[r²SCAN] Si3Ge:In (P-4m2, 4.17% of Si sites, [In] = 1.5×10²¹ cm⁻³), ordered alloy, periodic array of neutral dopants, site beside 2 Si and 2 Ge, at the undoped r2SCAN lattice, site symmetry mm2, no spin-orbit coupling (remark: not checked against measurements; another form is close in energy, and other methods may prefer it): Fermi level below the valence band edge (undoped host with as many holes in jellium) = 0.428 eV
[r²SCAN] Si-doped GaAs (F-43m, 8.1×10²⁰ cm⁻³, 3.7% of As sites substituted), without spin-orbit coupling, periodic arrangement of neutral dopant atoms, undoped bulk r2SCAN cell dimensions (remark: not checked against measurements): Fermi level below the valence band edge = 0.249 eV, Fermi level below the conduction band edge = 1.139 eV
[LAK on r2SCAN geometries] Ga-doped SiGe (F-43m, 7.3×10²⁰ cm⁻³, 3.12% of Si sites substituted), ordered alloy, neutral dopants in a periodic supercell, undoped r2SCAN lattice parameters, without SOC (remark: not checked against measurements): Fermi level below the valence band edge (undoped host with as many holes in rigid bands) = 0.289 eV, density of states at the Fermi level (undoped host with as many holes in rigid bands) = 4.1e+21 per eV per cm³
[TASK on r2SCAN geometries] Be-doped InP (F-43m, 7.3×10²⁰ cm⁻³, 3.7% of In sites substituted), neutral dopants in a periodic supercell, lattice constants fixed at the undoped r2SCAN+rVV10 values, without SOC (remark: not checked against measurements): Fermi level below the valence band edge (undoped host with as many holes in jellium) = 0.204 eV